Calculated properties

cubic YLaInSn (F-43m), using the CaLaInSn cell parameters | BEEF-vdW (remark: without LO-TO splitting) | highest zone-center phonon 106 cm⁻¹
tetragonal ZrTaRu2 (P4/mmm) | GGA-PBEsol (remark: without LO-TO splitting) | highest zone-center phonon 207 cm⁻¹